Simulation summary

orthorhombic C3H5NO2SZn (P212121) by r2SCAN+rVV10 => ΔE_f -0.55 eV/atom
monoclinic Cd3Rb2Br8 (C2/m) by r2SCAN+rVV10 => ΔE_f -1.32 eV/atom
LaAuZn3 (I4mm) by r²SCAN => ΔE_f -0.50 eV/atom
rhombohedral Zn16CuSc2 (R3m) by r²SCAN => ΔE_f -0.21 eV/atom
tetragonal InZn2Ba3 (P4/mmm) by r²SCAN => ΔE_f -0.28 eV/atom
monoclinic Sn3AgCl7 (P21) by r2SCAN+rVV10 => ΔE_f -1.07 eV/atom
monoclinic VLi4Br6F (Cm) by r2SCAN+U+rVV10 => ΔE_f -1.69 eV/atom
DyZnGa (P63/mmc) by r²SCAN => ΔE_f -0.65 eV/atom